Simulation summary

Q: What does PBEsol ΔSCF on r2SCAN+rVV10 geometries give for a Si atom (in C2H7O3Si; bonded to O and 2 C, and to O of the surface) of the adsorbed product of the step O-SiHMe2* + O3 → O-SiMe2(OOOH)* (earlier: SiH2Me2 binds at O-H and loses H as H2) on SiO₂(101) (α-cristobalite, single SiOH: 4.9 nm⁻²) (0.61 nm⁻² coverage) (remark: not checked against measurements; the product may have lower forms)?
A: The core-level Si 2p3/2 binding-energy shift (relative to Si bonded to 2 H and 2 C in gaseous SiH2Me2) is 0.73 eV.